With PBEsol, we obtain for Nb2O5 (P2/m) an energy relative to the I4/mmm structure of -121.4 meV/atom. Calculations on Ta2O5 (Cmmm) with PBE yield an energy relative to the I4/mmm structure of -109.7 meV/atom.